Calculated properties

crystal; space group; system; functional; remark; density of states within about 0.4 eV of the Fermi energy [states/eV per atom]
ordered Hf₀.₂Zr₀.₈N; I4/m; O_N center (next to 2 Hf and 4 Zr), 1 in 20; GGA-PBE; -; 0.339
TaWSe2Te2; P3m1; Bi substituting for Te (next to 3 Ta), 1 in 8; PBE+D3(BJ); doubtful: the average over energy may be far from the value at the Fermi level itself, and can even change the other way; 0.366
ditantalum silicide; I4/mcm; Sn_Si center, 25% Sn; r2SCAN+SOC; -; 0.492
TaNbN2; P-6; -; GGA-PBEsol; -; 0.118
HfZrS₃Te; P3m1; v_S (q = 0) center (site 2 of 3), 24-atom cell; r2SCAN+rVV10; -; 0.315
Zr2Ir; I4/mcm; -; GGA-PBEsol; -; 1.133
Ir4SiGe3; R3; Sb substituting for Si, 1 in 4; PW91; doubtful: the average over energy may be far from the value at the Fermi level itself, and can even change the other way; 0.244
ScHfCu₂; P4/mmm; -; GGA-PBE; -; 0.985
Zr₂CN; R3̄m; Hf_Zr center, 1 in 14; GGA-PBE; -; 0.254
HfMoCO; P3m1; Nb substituting for Hf, 25% Nb; AM05; -; 0.402
NbWSe₃Te; P3m1; under -1% of biaxial strain in the (0001) plane; rev-vdW-DF2; -; 0.464
Ag₂BiNbO₆; R3; -; GGA-PBEsol; -; 0.478
rock-salt zirconium mononitride; -; Hᵢ (q = 0) center, 32-atom cell; AM05; -; 0.302
Hf₄CN₃; Pm3̄m; v_Hf (q = 0) center (next to 6 N), 32-atom cell; rSCAN; -; 0.207
pyrite-type copper disulphide; -; Oᵢ (q = 0) center, 24-atom cell; DFT-LDA; -; 0.445
Sr₂Li₂AlSn; P6₃mc; -; GGA-PBE; -; 0.423
BaSrTa₂O₆; P4/mmm; N_O center (site 1 of 3), 1 in 24; GGA-PBEsol; -; 0.222
PtBiTe; P2₁3; W_Bi center, 25% W; r2SCAN+rVV10; -; 0.623
TaW₂MoSe₈; Pmm2; Cl_Se center (next to 1 Mo and 2 W), 1 in 16; GFN1-xTB (tight binding); doubtful: the average over energy may be far from the value at the Fermi level itself, and can even change the other way; 0.226
body-centered cubic niobium metal; -; Cᵢ (q = 0) center, 32-atom cell; GGA-PBEsol; -; 1.134
Sn₂CGe; R3m; P_Ge center, 14.3% P; DFT-LDA; -; 0.166
Pt10HgPbSi2; Pmmm; neutral Pb-on-Pt antisite (site 3 of 4), 28-atom cell; DFT-LDA; -; 0.292
Zr₅C₂N₃; R3̄m; -; DFT-LDA; -; 0.261
Mo2GaC MAX phase; P63/mmc; W substituting for Mo, 25% W; PW91; -; 0.585